formula & space group & method & formation enthalpy [eV per atom] & experiment \\
\hline
Ba$_6$Al$_2$O$_8$(O$_2$) & I4/m, no. 87 & r2SCAN+rVV10 & -2.9 & - \\
vacancy-ordered double perovskite rubidium hexachlorozirconate & Fm$\bar{3}$m, no. 225 & r2SCAN+rVV10 & -2.3 & - \\
La$_3$RhSb & Pnma, no. 62 & r2SCAN+rVV10 & -1.0 & - \\
Al16SnSi7Se8 & I-4 & r2SCANh & -0.4 & - \\
Zr$_3$Ni$_3$C & Fd$\bar{3}$m, no. 227 & DFT (r2SCAN) & -0.5 & - \\
Li2AcCu9 & R-3m & DFT (r2SCAN) & -0.1 & - \\
ordered Ga$_{0.5}$Al$_{0.5}$Sb & I$\bar{4}$2d, no. 122 & r2SCAN+rVV10 & -0.2 & - \\
YBi$_3$Ru$_4$O$_{14}$ & R$\bar{3}$m, no. 166 & DFT (r2SCAN) & -1.5 & - \\
Ba$_{16}$Zr$_3$Ti$_{12}$WO$_{48}$ & R3m, no. 160 & DFT (r2SCAN) & -3.4 & - \\
tetragonal silicon disulfide & - & r2SCAN+rVV10 & -0.7 & SiS2 (Ibam): formation enthalpy -250.6 kJ/mol (298 K) \\
Ag$_8$MnAl$_7$Te$_{16}$ & I$\bar{4}$, no. 82 & HSEsol & -0.4 & - \\
NaFeF$_3$ (sodium iron trifluoride) & Cmcm, no. 63 & r2SCAN+U & -2.7 & - \\
NaCd & Fd$\bar{3}$m, no. 227 & DFT (r2SCAN) & -0.1 & - \\
In$_{24}$RhAs$_7$Se$_{24}$ & Cm, no. 8 & r2SCAN+rVV10 & -0.5 & - \\
La$_2$Zn$_5$In & Amm2, no. 38 & DFT (PBEsol) & -0.4 & - \\
Cu$_3$MgFe$_2$O$_8$ & C2/m, no. 12 & r2SCAN+U & -1.3 & - \\